Within DFT-r2SCAN, Fe substituting for Rh (site 2 of 2) in SrRh2P2 [P3221] (1 in 12) is found to have a substitution energy of 1.4 eV.
Within DFT-HSE06, a Ti_Cr center in Cr4HfW [F-43m] (1 in 16) is found to have a DOS within ~0.4 eV of EF of 0.501 states/eV per atom.